Simulation summary

Within GGA-PBEsol, Mg3Hf2ZrN6 (C2/m) is found to have a volume of 11.1 Å³/atom.
Within r2SCAN meta-GGA, AgO$_{3}$V (P1) is found to have a calculated widest gap near the Fermi level of 1.740 eV and a calculated gap between filled and empty levels of 1.740 eV.
The (1 0 0) facet of O$_{3}$SnTa (C2) (t$_{film}$ = 5.2 Å) was studied in r2SCAN meta-GGA, where its surface energy equals 0.69 J/m2.
Within GGA-PBEsol, a (100)-cut slab of Co$_{2}$FePt (roughly 7 Å in thickness, outermost Fe sites occupied by Ru) is found to have a mean distance to the nearest neighbour of 2.484 Å, a height between the outermost atoms of 5.596 Å and a distance from a replaced site to the nearest atom of the rest of the film of 2.496 Å.
Within r2SCAN meta-GGA, the point defect La$_{\mathrm{Sr}}$ in SrY$_{3}$Zn$_{4}$ (P4/mmm) (site fraction 1/4) is found to have a lattice constant a of 5.139 Å, a lattice constant c of 7.239 Å, a mean distance from the doped site to its 14 nearest neighbours of 3.387 Å and a change in volume per atom of -0.271 %.
Within PET-OMat-S (machine-learned potential), the point defect Ga$_{\mathrm{Si}}$ in HfRu$_{2}$Si$_{2}$ (I4/mmm) (site fraction 1/10) is found to have a substitution energy of 1.36 eV.
The (11$\bar{2}$0) facet of Cu$_{2}$NiSr (R3m) (t$_{film}$ = 10.3 Å) was studied in GGA-PBEsol, where its work function equals 3.44 eV.
AgAlSTe (Cc) was studied in r2SCAN meta-GGA, where its hole mass (harmonic mean over directions) equals 0.419 m_e, its shear modulus (Hill average) equals 19.11 GPa, its Young's modulus (Hill average) equals 51.49 GPa, its Poisson's ratio (Hill average) equals 0.347, its longitudinal speed of sound in a polycrystal equals 4.130 km/s and its transverse speed of sound in a polycrystal equals 1.999 km/s.
Within SCAN, the point defect Br$_{\mathrm{Cl}}$ (next to 5 Ag and 1 Na) in Ag$_{2}$Cl$_{3}$Na (I4/mmm) (site fraction 1/15) (remark: doubtful: it includes the strain energy of another functional's geometry) is found to have a substitution energy of 0.25 eV.
The (0 1 0) facet of CdHg$_{2}$S$_{2}$Se (Cmc2$_{1}$) (t$_{film}$ = 7.3 Å) was studied in GGA-PBEsol, where its surface energy equals 0.23 J/m2.
The (1 0 0) facet of FH$_{3}$K$_{2}$Mg (Immm) (t$_{film}$ = 9.9 Å) was studied in r²SCAN+D4, where its electron affinity equals 0.52 eV.
Within r²SCAN+D3(BJ), Mo$_{2}$NbSe$_{8}$Ta (Cm) is found to have a density of states within about 0.4 eV of the Fermi level of 0.505 states/eV per atom and an energy of mixing from TaMoSe4 and NbMoSe4 in the C2/m structure of 0.028 meV/atom.
The (10$\bar{1}$0) facet of Al$_{6}$Sc$_{2}$Zr (P6/mmm) (t$_{film}$ = 13.3 Å) was studied in HSE06 hybrid DFT (remark: doubtful: it includes the strain energy of another functional's geometry), where its surface energy equals 1.31 J/m2.
Within GGA-PBEsol, the (1 1 0) facet of RuTa$_{5}$ (P4/mmm) (t$_{film}$ = 6.8 Å) is found to have a work function of 4.69 eV.
The (0 0 1) facet of In$_{2}$PdZr (Cmcm) (t$_{film}$ = 10.4 Å) was studied in r2SCAN meta-GGA, where its work function equals 4.15 eV.
Within r2SCAN meta-GGA, the (100) surface of AgZnPS4 (I-4) (5.7 Å film) is found to have a surface energy of 0.28 J/m2.
Within r²SCAN+D3(BJ)+SOC, the neutral point defect V$_{\mathrm{Ge}}$ in GeLaZr (P4/nmm) (24-atom simulation cell, with respect to the elemental phases) (remark: doubtful: it includes the strain energy of another functional's geometry) is found to have a formation energy of 3.65 eV.
A free-standing 2D crystal of Mo$_{3}$S$_{3}$SeTe$_{2}$ (Cm) (1L nanosheet) was studied in HSE06+D3 (remark: doubtful), where its electron affinity equals 3.30 eV.
The neutral point defect Se$_{\mathrm{Te}}$ (next to 3 W) in MoSe$_{5}$Te$_{3}$W$_{3}$ (P1) (24-atom simulation cell, with respect to the elemental phases) was studied in r²SCAN+rVV10, where its formation energy equals -0.80 eV.
The point defect Mn$_{\mathrm{Ga}}$ (3-fold site) in FeGa$_{3}$ (P4$_{2}$/mnm) (site fraction 1/24) was studied in r²SCAN+rVV10 (remark: doubtful: it includes the strain energy of another functional's geometry), where its substitution energy equals 0.88 eV.
Sc$_{8}$Ta (I4/mmm) was studied in HSE06 hybrid DFT, where its calculated band gap equals 0.00 eV.
Within WC, Co$_{4}$TaZr (F$\bar{4}$3m) (remark: doubtful: the average over energy may be far from the value at the Fermi level itself, and can even change the other way) is found to have a density of states within about 0.4 eV of the Fermi level of 1.328 states/eV per atom.
Within HSE06 hybrid DFT, the neutral point defect V$_{\mathrm{In}}$ (next to 3 P and 1 Sb) in Al$_{3}$In$_{3}$P$_{4}$Sb$_{2}$ (P1) (48-atom simulation cell, with respect to the elemental phases) (remark: doubtful: it includes the strain energy of another functional's geometry) is found to have a formation energy of 2.76 eV.
A free-standing 2D crystal of F$_{2}$I$_{2}$O$_{6}$Sn (P2$_{1}$) (number of layers: 2) was studied in HSE06+D3, where its cleavage energy equals 0.34 J/m2.